Computed values

Compound  Space group  Case  Method  Remark  Result
GaF3(01-12) at its fivefold site  -  reaction Ga* + NMe3(g) → Ga(NMe3)* at a top Ga atom (originally bonded to 5 F), 2.01 nm² cell  r2SCAN+rVV10  not checked against measurements  reaction energy of the ligand's uptake -2.11 eV
MgO(111) covered with bridging OH at 13.1 per square nanometre  -  band of the bend of OH bonded to Hf and three Mg (one mode per cell) at the reacting site after the step O-H* + Hf(NMe2)4 → O-Hf(NMe2)3* + HNMe2, 0.9 nm² surface cell  r2SCAN+rVV10  such values missed their lab check in r2SCAN+rVV10; the product may have lower forms  band position (harmonic approximation) 831 cm⁻¹; harmonic wavenumber after deuteration (H → D) 607 cm⁻¹
wurtzite GaN  -  In_Ga-Ga_i, most stable geometry for each charge state  DD-r2SCAN  not checked against measurements  relaxation volume ΔV_rel of the +3 charge state, Fermi energy at the valence band edge 21.5 Å³; charge-state +3 relaxation volume, Fermi level pinned to the conduction band edge 39.6 Å³; dE_f/dε_∥ ((001) biaxial strain, tension positive, charge state +3, E_F = E_VBM) -533 meV/%; lowest slope of formation energy vs. tensile strain among defect orientations, uniaxial stress along [100], charge +3, Fermi level at the valence band maximum -194 meV/%; max. dE_f/dε over orientations (uniaxial stress ∥ [100], tensile ε > 0, q = +3, E_F = E_VBM) -172 meV/%
β-Ga2O3  C2/m  C on O's site next to interstitial H, on the O site with 3 Ga neighbours at a mean 1.91 Å, net spin 1 μB at charge +2 and 0 μB at charge +1, in a metastable form at charge +1  hybrid DFT (HSE06)  it has rearranged away from the named sites; one charge is never the lowest (negative U); such barriers missed their lab check, and real ones can be far lower  classical barrier for electron capture at charge state +2 (configuration-coordinate diagram) 0.02 eV; Marcus electron-capture barrier, q = +2 0.04 eV
first TS for hydrolysing the Si-O bond of the Si(OSiH3)F2-OSiH3 cluster, a model of SiO2, in acid with H3O⁺ in water  -  2 further explicit waters, etchant at 1 mol/L, associative path; at this point: Si-O forms  ωB97M-V/SMD//B3LYP-D4  -  Wiberg bond order between the central Si and the leaving O 0.69; intrinsic atomic orbital partial charge on the central silicon atom 2.02 e; IAO charge on the leaving O -0.99 e; Wiberg index of the developing Si···O bond 0.20
F-terminated m-HfO2(-111) (18.3 F nm⁻²)  -  reaction HfBr3* + F* → Hf vacancy + HfFBr3(g) at a top Hf atom (originally bonded to 6 F; already out on the surface, 6.3 Å from its lattice site), restructured surface, 1.31 nm² supercell  HSE06-D3(BJ)//r2SCAN+rVV10  not checked against measurements; the surface has many rebuilt forms, and lower ones may exist; the surface is metastable, as it has a lower form  energy required for desorption of the etch product 2.64 eV
BAs (F-43m) with C on 1.56% of the As sites (5.7×10²⁰ cm⁻³)  -  periodic array of neutral dopants, at the undoped r2SCAN lattice, no spin-orbit coupling  HSE06 on r2SCAN geometries  this method missed its lab check  conductivity effective mass of the undoped host with the same number of holes in the rigid-band model 0.334 m0; unscreened plasmon energy of the undoped host at matched hole density in the rigid-band approximation (RBA) 1.53 eV
the reaction IrCp(CO)2* → IrCp(CO)* + CO* on Ir(111) precovered with 1.9 (Cp) per nm²  -  1.61 nm² cell  rev-vdW-DF2  this method missed its lab check on clean surfaces' barriers; an adsorbate's ring lies on the surface, and has nearly left its metal; the layer has a lower arrangement that the search missed  reaction barrier measured from the adsorbed reactant 0.11 eV
polar Pca2₁ phase of HfO2 with 12.5 cat.% Y and 6.25 cat.% W  -  0 GPa, one Hf26Y4W2O64 quasirandom supercell, spatially uniform +P to −P switching, cross-plane oxygen motion through Pbcm  DFT (r2SCAN)  the same calculation in r2SCAN+rVV10 missed its lab check; real films switch at far lower fields  intrinsic coercive field from max. dE/dP along the path, forward switching 22.1 MV/cm; intrinsic coercive field from max. dE/dP along the path, backward switching 23.6 MV/cm
4H-SiC  -  Ru_Si defect, 4H structure, h site of the Si sublattice, defect charge +1, 1 unpaired e⁻, scattering by free carriers omitted, mean over directions  r2SCAN + T-matrix and Boltzmann transport  this method missed its lab check on dopants that give free carriers; the defect's scattering is probably a little low; leaves out scattering by the defect's spin or reorientation; rough, as its electronic state depends on the k-points; sensitive to a small gap between the defect's levels  phonon thermal conductivity at 300 K and a defect density of 1 × 10¹⁷ cm⁻³ 424 W/m-K; phonon thermal conductivity at 300 K and a defect density of 1 × 10¹⁸ cm⁻³ 396 W/m-K; κ_L at 300 K with 1 × 10¹⁹ defects/cm³ 306 W/m-K; phononic thermal conductivity at 300 K with 1 × 10²⁰ defects per cubic centimeter 166 W/m-K
a-GaZnO (Ga:Zn = 2:1)  -  O atom (neighbours Ga at 1.76 Å (which has 4 O), Ga at 1.77 Å (4 O); 3.58 Å from the defect) at an O vacancy (charge +2; the missing O was bonded to 3 Ga and 1 Zn; nearest metals Ga at 2.4 Å, Ga at 2.4 Å, Ga at 2.5 Å, Zn at 2.7 Å and Zn at 3.0 Å)  DFT (r2SCAN)  such values missed their lab check; a learned potential made the glass; includes a lasting rearrangement of the glass  ¹⁷O quadrupolar coupling constant C_Q 4.80 MHz; electric-field-gradient (EFG) asymmetry η 0.86
α-quartz SiO2  P3221, No. 154  B_i defect, N↑ − N↓ equivalent to 0 μB at q = +1 and 1 μB at q = 0, higher-lying local minimum at q = 0  HISS  one charge is never the lowest (negative U); such values missed their lab check  vertical electron photoionization energy of the defect in charge state 0 3.33 eV; vertical transition energy for radiative hole capture, initial charge state 0 5.64 eV